Calculated properties

## fluorine interstitial (F_i) in amorphous Ga-Zn oxide with Ga:Zn = 1:1, site where it relaxes to a fluoride ion in the -1 charge state, F coordinated to Ga (1.85 Å) and Zn (2.06 Å), Fermi level at the CBM, relative to ½F2
HISS results
remark: a learned potential made the glass; not checked against measurements; one site in one model
formation energy (charge -1): -4.08 eV

## Al(CH2CHCH2)I/Ni2Al3(10-11) (Al-terminated)
r²SCAN+rVV10//rev-vdW-DF2 results
remark: the same calculation in rev-vdW-DF2 missed its lab check; some starts fell apart, so it may be short-lived
formation energy (against Al(s), CH4(g), HI(g) and H2(g)): 0.24 eV